First-principles data

The reaction La-O + CH3OH → La-OCH3 + H-O of one molecule with one La-O bond in amorphous phase of LaAlO3 (one representative 2.33 Å bond, the attacked lanthanum having 7 O neighbours and the leaving O having 1 Al and 2 La neighbours at 98° and 131° from the bond, in the reacted configuration) was studied in r2SCAN+rVV10 (remark: a learned potential made the glass; other bonds change too; the attacked bond doesn't fully break), where its net charge on the attacked La by Bader partitioning equals 2.18 e, its leaving O Bader charge equals -1.43 e, its AIM charge on the oxygen atom from the reactant molecule equals -1.39 e and its Bader charge on the transferred H atom equals 0.60 e.